- CsTlK2S2 in Pmn21, #31: TASK average electron effective mass 0.87 m_e
- Al3Sc6In2GaN12 in P-1, #2: rev-vdW-DF2 average electron effective mass 0.48 m_e
- SrCuO6I in P312, #149: r²SCAN average electron effective mass 2.35 m_e
- Ba2ZnAsSb in P21/m, #11: GGA-PBEsol (remark: doubtful: the gap is so narrow that the bands may be inverted) average electron effective mass 0.25 m_e
- Al8AsP3Sb4 in C2, #5: rSCAN (remark: doubtful) average electron effective mass 0.35 m_e
- Mg6Se4TeS in Cm, #8: SCAN+rVV10 average electron effective mass 0.23 m_e
- Cs2AgCoI5Cl in Cm, #8: r²SCAN (remark: doubtful) average electron effective mass 1.54 m_e
- SrPb2O2Cl2 in C2/m, #12, 2D form, 2 layers: r2SCAN+rVV10 average electron effective mass 0.55 m_e